DFT results

- Ti6PtTe2 (space group P-62m): PET-MAD-S 1.6 (machine-learned potential) lowest q = 0 optical phonon frequency ν_opt (minus sign if imaginary) 89.80 cm^-1
- La3In2Ge (space group P-3m1): PET-MAD-S 1.6 (machine-learned potential) lowest q = 0 optical phonon frequency ν_opt (minus sign if imaginary) 33.79 cm^-1
- CsCuAs (space group C2/m): SevenNet-0 (machine-learned potential) lowest q = 0 optical phonon frequency ν_opt (minus sign if imaginary) 27.13 cm^-1
- K2N2F (space group C2/m): PET-MAD-S 1.6 (machine-learned potential) lowest q = 0 optical phonon frequency ν_opt (minus sign if imaginary) 115.2 cm^-1
- MnCoPt2Ni2 (space group P2/m): DFT (PBEsol) lowest q = 0 optical phonon frequency ν_opt (minus sign if imaginary) 71.86 cm^-1
- Fe7Co (space group P-6m2): EAM (force field) lowest q = 0 optical phonon frequency ν_opt (minus sign if imaginary) 38.06 cm^-1
- Sc5Co4Ga (space group P4/mmm): DFT (PBEsol) lowest q = 0 optical phonon frequency ν_opt (minus sign if imaginary) 62.75 cm^-1
- TiNbPdZn (space group P4mm): DFT (PBEsol) lowest q = 0 optical phonon frequency ν_opt (minus sign if imaginary) 98.94 cm^-1
- V2MoB4 (space group Immm): PET-OMat-S (machine-learned potential) lowest q = 0 optical phonon frequency ν_opt (minus sign if imaginary) 210.8 cm^-1
- Zr5Ga3 (space group I4/mcm): PET-OMAD-S (machine-learned potential) lowest q = 0 optical phonon frequency ν_opt (minus sign if imaginary) 67.67 cm^-1
- Rh8Pd (space group I4/mmm): PET-OMat-S (machine-learned potential) lowest q = 0 optical phonon frequency ν_opt (minus sign if imaginary) 132.1 cm^-1
- SnSi2Ge3 (space group C2/m): DFT (PBEsol) lowest q = 0 optical phonon frequency ν_opt (minus sign if imaginary) 54.38 cm^-1